baddeleyite (ZrO2), Cl-Hf pair (Cl_O–Hf_Zr), charge 0, spin 1/2, on the O site with 3 Zr at a mean 2.09 Å, about C1 symmetry, nucleus: O with 4 Zr at 2.10 to 2.30 Å, 2.1 Å from the atom with the most spin | hybrid DFT (HSE06) | isotropic ¹⁷O hyperfine coupling a: 1.72 MHz | axial ¹⁷O hyperfine coupling b (A∥ = a + 2b): -6.68 MHz | quadrupole coupling eQVzz/h of ¹⁷O: -0.45 MHz | field-gradient asymmetry η: 0.38 | net spin on the atom (in its Voronoi cell): 0.071 electrons | net p spin on the atom (in its PAW sphere): 0.015 electrons
ordered Hf0.5Zr0.5O2 (space group Pc), substitutional Sb on the Hf site, polar orthorhombic phase, Hf and Zr in alternate (001) planes, charge 0, spin 1/2, about C1 symmetry, nucleus: O with 2 Zr at 2.16 to 2.27 Å, 1 Sb at 2.17 Å and 1 Hf at 2.25 Å, 2.17 Å from the atom with the most spin | r²SCAN on HSE06 geometries (remark: this charge is never the stable one; in a test radical the isotropic part was over 25% off the all-electron value) | isotropic ¹⁷O hyperfine coupling a: -80.7 MHz | axial ¹⁷O hyperfine coupling b (A∥ = a + 2b): -18.1 MHz